{"compound": "BaMg4Ge2", "space_group": "Cmmm", "method": "PBEsol", "formation energy [eV/atom]": -0.36}
{"compound": "Hg2Cd2ZnSe5", "space_group": "#5", "method": "r2SCAN", "formation energy [eV/atom]": -0.57}
{"compound": "Ti5Mn7", "space_group": "P-3m1", "method": "r2SCAN", "formation energy [eV/atom]": -0.10}
{"compound": "orthorhombic Y3Ge5", "method": "PBEsol", "formation energy [eV/atom]": -0.81}
{"compound": "FeBeB", "space_group": "#62", "method": "r2SCAN", "formation energy [eV/atom]": -0.12}
{"compound": "lorenzenite (Na2Ti2Si2O9)", "method": "r2SCAN", "formation energy [eV/atom]": -3.01}
{"compound": "LuH3", "space_group": "#165", "method": "HSE06", "formation energy [eV/atom]": -0.65}
{"compound": "Sc6In2O", "space_group": "#164", "method": "r2SCAN+rVV10", "formation energy [eV/atom]": -1.09}
{"compound": "cubic SrHfO3", "space_group": "#221", "method": "r2SCAN", "formation energy [eV/atom]": -3.61, "expt.": "SrHfO3 (monoclinic): formation enthalpy -1783.6 kJ/mol (298 K)"}
{"compound": "Ti3Ir3Al2", "space_group": "R3m", "method": "PBEsol", "formation energy [eV/atom]": -0.83}
{"compound": "Ca7Mg(O2)8", "space_group": "#1", "method": "r2SCAN0", "formation energy [eV/atom]": -2.05}
{"compound": "Ba2Au2In", "space_group": "#15", "method": "r2SCAN", "formation energy [eV/atom]": -0.73}
{"compound": "NaAsF6", "space_group": "#225", "method": "r2SCAN+rVV10", "formation energy [eV/atom]": -2.59}
{"compound": "LaZn2PN4", "space_group": "P3121", "method": "HSE06", "formation energy [eV/atom]": -0.80}
{"compound": "Cs24Pr7LuO24", "space_group": "#8", "method": "r2SCAN0", "formation energy [eV/atom]": -1.96}
{"compound": "Sc5Hf3N8", "space_group": "#166", "method": "r2SCAN+rVV10", "formation energy [eV/atom]": -2.23}